At the r2SCAN+rVV10 level, Ti(10-11) on a Zn2SnO4(101) [spinel (111)] substrate (remark: this method failed a lab check: work of separation) shows an ideal work of separation of 3.13 J/m^2. According to r2SCAN+rVV10, ZrMo2(111) on a MgB2(0001) substrate has an ideal work of separation of 7.54 J/m^2, a shortest interatomic distance across the interface of 2.38 Å and a work function of ZrMo2 minus that of MgB2 of -2.42 eV. According to r2SCAN+rVV10 with HSE06 band edges, BeSiN2(010) grown on BAs(110) has a band offset VBM(BeSiN2) − VBM(BAs) of -2.93 eV and a band offset CBM(BeSiN2) − CBM(BAs) of 1.82 eV. At the r2SCAN+rVV10 with HSE06 band edges level, an AuSn4(010)/AuBr(001) stack (remark: this method failed a lab check: a barrier's change between two metals on one substrate) shows an n-type Schottky barrier height of 1.16 eV and a p-type Schottky barrier height of 1.34 eV.